transition-state theory on rev-vdW-DF2//r2SCAN+rVV10 predicts that the reaction Hf(MeCp)2Me2 → C14H19Hf* + H* (by C-H scission, with the H going to the surface's N; Hf(MeCp)2Me2 = dimethylbis(methylcyclopentadienyl)hafnium) on bare TiN(100) (1.78 nm² cell, gas at 10 Pa) (remark: this method missed its lab check on sticking probabilities; with estimated vibrations) has a log10 of the rate constant of the reaction from the adsorbed state in s⁻¹ (250 °C) of 1.8.

transition-state theory on HSE06-D3(BJ)//r2SCAN+rVV10 gives the reaction O-[C3H9Si]* + Cu(hfac)2 → O-Cu(hfac)* + [C3H9Si]hfac (Cu(hfac)2 = bis(hexafluoroacetylacetonato)copper) at a full inhibitor layer of (dimethylamino)trimethylsilane (bound by SiMe3(NMe2) + H* → SiC3H9* + C2H7N; 2.8 per nm²), less one molecule per cell, on amorphous SiO2 with 4.1 OH per nm² (1.45 nm² cell, gas at 10 Pa) (remark: not checked against measurements; from a constrained structure, not a true saddle; one patch of a glass that a learned potential made; the slab has a lower form; with estimated vibrations) a log10 of the rate constant of the reaction from the adsorbed state in s⁻¹ (250 °C) of -10.8.

optB88-vdW//r2SCAN+rVV10 predicts that the reaction Ru(tmm)(CO)3 → Ru(tmm)(CO)2* + CO* (Ru(tmm)(CO)3 = tricarbonyl(trimethylenemethane)ruthenium) at a full inhibitor layer of CF3C2H4SH (bound by CF3C2H4SH → C3H4SF3* + ½ H2; 5.7 per nm²), less one molecule per cell, on clean Ru(0001) surface (1.57 nm² cell) (remark: not checked against measurements; the inhibitors move aside, over an unknown barrier; the reference layer relaxed to a lower form) has a reaction energy (from the separated reactants to the adsorbed products) of -0.51 eV.

transition-state theory on ωB97M-V//r2SCAN+rVV10 gives the reaction Cl* + Hf(MeCp)2Me(OMe) → OMe* + Hf(MeCp)2MeCl (Hf(MeCp)2Me(OMe) = methoxo(methyl)bis(methylcyclopentadienyl)hafnium) on chlorinated (-111) face of monoclinic-phase HfO2 with 2.3 singly coordinated and 6.9 bridging Cl ligands per nm² (1.31 nm² cell, gas at 10 Pa) (remark: r2SCAN+rVV10 missed its lab check on sticking probabilities; includes the strain of a crowded layer; with estimated vibrations) a log10 of the net rate per site in s⁻¹, ignoring competing reactions (150 °C) of -16.9, a log10 of the net rate per site in s⁻¹, ignoring competing reactions (250 °C) of -14.5, a log10 of the net rate per site in s⁻¹, ignoring competing reactions (350 °C) of -12.8 and a log10 of the net rate per site in s⁻¹, ignoring competing reactions (450 °C) of -11.6.

transition-state theory on rev-vdW-DF2//r2SCAN+rVV10 predicts that tetrakis(dimethylamido)hafnium adsorbed on a full inhibitor layer of (3-aminopropyl)triethoxysilane (bound by APTES → SiC7H18NO2* + C2H5O*; 1.3 per nm²) on clean W(110) surface (1.48 nm² cell, gas at 10 Pa) (remark: not checked against measurements; its electronic state is in doubt; the reference layer relaxed to a lower form; with estimated vibrations) has a log10 of the equilibrium fractional coverage by the intact molecule, ignoring reactions (250 °C) of -10.2.

transition-state theory on optB88-vdW//r2SCAN+rVV10 predicts that the reaction [C8H17O3P]H* + Hf(NMe2)4 → [C8H17O3P]Hf(NMe2)3* + HNMe2 (Hf(NMe2)4 = tetrakis(dimethylamido)hafnium) at a full inhibitor layer of octylphosphonic acid (bound by OctPO3H2 → PC8H18O3* + ½ H2; 5.4 per nm²), less one molecule per cell, on clean Cu(111) surface (1.48 nm² cell, gas at 10 Pa) (remark: not checked against measurements; from a constrained structure, not a true saddle; the reference layer relaxed to a lower form; with estimated vibrations) has a Arrhenius activation energy of the reaction from the adsorbed state (250 °C) of 4.46 eV, a log10 of the rate constant of the reaction from the adsorbed state in s⁻¹ (250 °C) of -33.1 and a log10 of the reaction probability per collision (250 °C) of -46.5.